DFT results

Within DFT (r2SCAN), the (11-20) surface of RbNbCl6 [R-3m] (14.4 Å film) is found to have an ionization potential of 7.7 eV.

The (100) surface of In2AlN2As [Imm2] (3.7 Å film) was studied in SOGGA, where its ionization potential equals 5.3 eV.

Within r²SCAN+rVV10, the (11-20) surface of PdNiF6 [R-3] (4.9 Å film) is found to have an ionization potential of 9.1 eV.

A sheet of InGaS3 [Cmc21] (1 layer) was studied in r²SCAN+D3(BJ), where its ionization potential equals 7.1 eV.

Within DFT (r2SCAN), the (110) surface of Ca$_2$AuBi [Fm$\bar{3}$m] (10.6 Å thick film) is found to have an ionization potential of 3.3 eV.

The (11$\bar{2}$0) surface of CaAuP [P6$_3$/mmc] (4.2 Å thick film) was studied in AM05, where its ionization potential equals 3.6 eV.

The (110) surface of Cs$_4$TlCl$_5$ [I4] (15.1 Å thick film) was studied in hybrid DFT (HSE06), where its ionization potential equals 5.7 eV.

Within DFT (r2SCAN), a neutral Zr-on-Te antisite in a sheet of ZrTeS4 (36-atom cell) is found to have an ionization potential of 6.4 eV.

Within DFT (r2SCAN), the (11$\bar{2}$0) surface of rubidium bisulfide (RbHS) [R3m] (15.5 Å thick film) is found to have an ionization potential of 4.8 eV.

The (010) surface of disodium peroxide (NaO) [Immm] (9.7 Å thick film) was studied in HISS, where its ionization potential equals 5.4 eV.

The (110) surface of lithium aluminum ditelluride (LiAlTe$_2$) [I$\bar{4}$2d] (15.7 Å thick film) was studied in hybrid DFT (HSE06), where its ionization potential equals 6.2 eV.

A two-dimensional (2D) nanosheet of CuC$_3$NH$_4$I [P$\bar{1}$] (1L) was studied in rVV10, where its ionization potential equals 4.6 eV.

The (110) surface of Ag$_2$PbBr$_4$ [C2/m] (12.7 Å thick film) was studied in DFT (PBEsol), where its ionization potential equals 6.3 eV.

Within DFT (PBEsol), the (11$\bar{2}$0) surface of LuSF [R$\bar{3}$m] (7.8 Å thick film) is found to have an ionization potential of 5.5 eV.

The (10$\bar{1}$1) surface of SrOs$_2$O$_6$ [P$\bar{3}$1m] (10.2 Å thick film) was studied in hybrid DFT (HSE06), where its ionization potential equals 4.7 eV.

The (100) surface of ZrTi$_2$SiO$_8$ [Cmmm] (9.5 Å thick film) was studied in HISS, where its ionization potential equals 8.5 eV.

Within r²SCAN+rVV10, the (100) surface of TlHfSe$_2$Cl [P2$_1$/m] (8.2 Å thick film) is found to have an ionization potential of 5.7 eV.

Within SCAN+rVV10, the (001) surface of KGaSe$_2$ [C2/c] (21.4 Å thick film) is found to have an ionization potential of 5.6 eV.

Within hybrid DFT (HSE06), the (11$\bar{2}$0) surface of ordered Mg$_{0.5}$Hg$_{0.25}$Zn$_{0.25}$Te [P3m1] (6.7 Å thick film) is found to have an ionization potential of 6.0 eV.

A two-dimensional (2D) nanosheet of gallium(I) chloride (GaCl) [C2/m] (thickness of 4 layers) was studied in rVV10, where its ionization potential equals 5.0 eV.

The (001) surface of CrBr2 [P42/mnm] (7.5 Å film) was studied in vdW-DF2, where its ionization potential equals 5.7 eV.

Within HISS, the (11$\bar{2}$0) surface of trizirconium tetranitride (Zr$_3$N$_4$) [R$\bar{3}$m] (5.1 Å thick film) is found to have an ionization potential of 3.9 eV.

The (10-11) surface of Li2ZrF6 [P-31m] (9.5 Å film) was studied in DFT (r2SCAN), where its ionization potential equals 10.1 eV.

Within DFT (PBEsol), the (001) surface of BiTeS [C2/m] (22.5 Å thick film) is found to have an ionization potential of 4.4 eV.

Within hybrid DFT (HSE06), the (110) surface of GaAlSb2 [Pca21] (10.6 Å film) is found to have an ionization potential of 4.6 eV.

The (010) surface of Pb3SSe2 [P21/m] (6.4 Å film) was studied in DFT (r2SCAN), where its ionization potential equals 4.7 eV.

A sheet of Hf3TiSe8 [R-3m] (1 layer) was studied in DFT (LDA), where its ionization potential equals 5.6 eV.

Neutral Te on the Se site (TeSe) (site 2 of 2) in a sheet of ordered MoS$_{1.25}$Se$_{0.5}$Te$_{0.25}$ (36-site supercell) was studied in hybrid DFT (HSE06) (remark: doubtful), where its ionization potential equals 5.6 eV.

The (110) surface of Ca$_2$Ti$_3$O$_8$ [C2/m] (5.2 Å thick film) was studied in HISS, where its ionization potential equals 8.3 eV.

A two-dimensional (2D) nanosheet of ordered In$_{0.25}$Ga$_{0.75}$Se [Cm] (1L) was studied in rVV10 (remark: doubtful), where its ionization potential equals 6.0 eV.

Within DFT (PBEsol), Bi substituting for Te in a sheet of Te2SeO7 (1 in 8) (remark: doubtful) is found to have an ionization potential of 7.6 eV.

The (100) surface of Zn$_2$SiF$_8$ [C2/m] (8.7 Å thick film) was studied in DFT (PBEsol), where its ionization potential equals 8.4 eV.